Crystal	Case	Method	Remark	Result
gaseous SiCl2(NMe3)	name: dichloro(trimethylamine)silicon	G0W0@ωB97X-D3(BJ)//ωB97X-D3(BJ)	-	IE of occupied level 13, numbered from the top with degenerate levels merged 18.1 eV
clean Cu(111)	Sn atom (bonded to 4 F) of intact adsorbed SnF4, surface coverage 1.14 nm⁻²	r²SCAN ΔSCF on r²SCAN+rVV10 geometries	not checked against measurements; partly dissociated, with a bond stretched by over 18%	E_B(Sn 3d5/2) + Φ(adsorbate-free surface) − E_B(Sn 3d5/2 of Sn bonded to 4 F in gas-phase SnF4) -4.53 eV; initial-state Sn 3d5/2 binding energy shift (vs. Sn bound to 4 F in gaseous SnF4, work function of the adsorbate-free surface added) -1.69 eV; final-state (FS) term of the Sn 3d5/2 CLS (ref. Sn bound to 4 F in SnF4 gas, adsorbate-free surface WF added) -2.84 eV
tetragonal (P42/nmc) Hf0.5Zr0.5O2 with Al on 6.25% of the cation sites and Ta on 6.25% of the cation sites	clamped to the polar phase's (001) plane at 0% biaxial strain, in its own lowest orientation, one quasi-random Hf14Zr14Al2Ta2O64 cell	r²SCAN+rVV10	not checked against measurements; the tetragonal cell is distorted, and is tetragonal only on average	pseudocubic short-axis length 4.998 angstrom; intermediate pseudocubic lattice parameter 5.054 angstrom; max(a_pc, b_pc, c_pc) 5.252 angstrom
fluorinated monoclinic HfO2(-111), with 18.3 F per nm², then modified (O replaced by 2 F: 2.3 per nm²)	recoil ejection of HfF4 from the surface, outward-normal kick to the whole HfF4 group incl. shared ligands, 3 Hf-F and 2 F-Hf bonds to the surface, Hf 1.52 Å below the highest atom, 1.31 nm² cell, 0 K, single trajectory at 10.42 eV recoil	r²SCAN molecular dynamics	may be off, as the trajectory didn't conserve energy well	force on HfF4 at 20.04 fs (positive back toward the surface) 4.76 eV/Å; force on HfF4 at 41.04 fs (positive back toward the surface) 4.80 eV/Å; force on HfF4 at 65.04 fs (positive back toward the surface) 3.76 eV/Å; force on HfF4 at 98.04 fs (positive back toward the surface) 3.28 eV/Å; force on HfF4 at 142.74 fs (positive back toward the surface) 4.78 eV/Å; force on HfF4 at 211.75 fs (positive back toward the surface) 2.91 eV/Å